First-principles data

Crystal; Symmetry; Method; Remark; Energy of formation [eV per atom]
Li2TlAsO4; I-42m; r2SCAN; -; -1.68
HfPt2; I4/mmm; r2SCAN+D3(BJ)+SOC; -; -1.07
Sr2CaMg3; P4/mmm, tetragonal; OFR2; doubtful: it includes the strain energy of another functional's geometry; -0.06
ordered TaGe0.25Sn0.75; Cm, monoclinic; r2SCAN; -; 0.25
TaW2MoSi8; Cmmm, orthorhombic; MS0; -; -0.19
ZrHfMo; I4mm, tetragonal; MACE-MPA-0 (machine-learned potential); -; 0.00
ordered Sn0.4Si0.1Ge0.5; Imm2, orthorhombic; LDA; doubtful: it includes the strain energy of another functional's geometry; 0.07
TiRu2PtAl2; Cmmm, orthorhombic; PET-OMat-S (machine-learned potential); -; -0.86
Ti6CuSn2; P-62m, hexagonal; BEEF-vdW; -; -0.17
KCdSbCl6; P312, trigonal; HSE06; -; -1.29
Sc4Se4TeS; C2/m, monoclinic; PBEsol; -; -1.64
Y4ScAl5; P4/mmm, tetragonal; LDA; doubtful: it includes the strain energy of another functional's geometry; -0.46
SrS2; Immm; PBEsol; -; -1.40
BaTi2P2; I4/mmm, tetragonal; PBEsol; -; -1.08
Co3CuN; Pm-3m, cubic; r2SCAN; -; 0.03
YAgNi; Imma, orthorhombic; HSE06; doubtful: it relaxed to a cell whose proportions differ from the given one's by over 8%; -0.17